DFT results

Compound; Symmetry; System; Method; Remark; Migration barrier (within the (0 0 1) plane) [eV]; Top of the highest hop in which the guest moves [eV]; Upper bound on the migration barrier (in all three dimensions) [eV]
tetragonal zirconia; P4₂/nmc; migration of the F_O–V_O pair, triply positive; r2SCAN; The guest and the vacancy have formal charges of one sign, so they may repel, and be kept together only by the definition; 0.60; 0.18; 0.83